Crystal & Case & Functional & Average bond length for the stretching mode [Å] & Cartesian spring constant between the bonded atoms along the internuclear axis [eV/Å²] & Hydrogen-bonded H···O separation [Å] \\
\hline
SiO$_{2}$(101) (α-cristobalite, 4.9 single silanols/nm²) & band of the O-H stretch of weakly hydrogen-bonded OH bonded to Si (the higher in wavenumber of 2 such; 2 modes per cell) at the reacting site before the step Sn-O-H* + HfCl4 → Sn-O-HfCl3* + HCl (earlier: SnCl4 binds at O-H and loses Cl as HCl, then H2O replaces the grafted group's Cl with OH, releasing HCl (three times)), 1.6 nm² per periodic cell & r2SCAN+rVV10 & 0.965 & 48.7 & 2.52 \\